r2SCAN gives Ag2Au3In2 (C2/m) an average interband ε₂ between 800 and 2500 nm of 36.
r2SCAN gives ordered RuGa0.5Al0.5 (Fm-3m) an average interband ε₂ between 800 and 2500 nm of 6.9.